Calculated properties

When wurtzite SnC (P6$_3$mc, hexagonal) (+0.75% equibiaxial strain in (0001)) is calculated with PBE, the lattice constant a is 3.617 Å, the lattice constant c is 5.866 Å, the density is 6.530 g/cm³, the mean distance to the nearest neighbour is 2.210 Å, the shortest distance from C to its first shell of neighbours is 2.210 Å and the longest distance from C to its first shell of neighbours is 2.211 Å.
When Te$_2$V$_2$O$_9$ (Fdd2, orthorhombic) (-1% equibiaxial strain in (001)) is calculated with PBE (remark: doubtful), the hole mass (harmonic mean over directions) is 3.015 m_e.
When Ti$_2$N (P-3m1, trigonal) is calculated with SevenNet-0 (machine-learned potential) (remark: doubtful: the cell is unstable against strain in DFT), the shear modulus (Hill average) is 66.45 GPa, the Young's modulus (Hill average) is 169.7 GPa, the elastic constant C11 is 249.6 GPa, the elastic constant C12 is 70.22 GPa, the elastic constant C13 is 60.86 GPa and the elastic constant C33 is 257.5 GPa.
When ordered Mg$_{0.75}$Zn$_{0.25}$Se (Pm-3m, cubic) is calculated with PET-OMat-S (machine-learned potential), the volume is 20.6 Å³ per atom.
We ran PET-OMat-S (machine-learned potential) on LiAgPbN$_2$ (P-4m2, tetragonal) and found that its formation energy is 0.58 eV per atom.
When ScInGa$_2$O$_6$ (P-3m1, trigonal) is calculated with PBEsol, the lowest optical phonon at the zone centre (negative if imaginary) is 95.26 cm⁻¹, the mean electronic relative permittivity is 4.515, the long-wavelength refractive index (mean over directions) is 2.125 and the birefringence (extraordinary less ordinary index) is -0.017.
We ran PBEsol on In$_3$GaP$_2$As$_2$ (Pmm2, orthorhombic) and found that its volume is 25.4 Å³ per atom.
We ran r2SCAN on Hf$_2$ZrTiO$_8$ (C2/m, monoclinic) (biaxially strained by -2.25% in the (001) plane, cell otherwise fixed) and found that its computed smallest direct gap is 3.088 eV.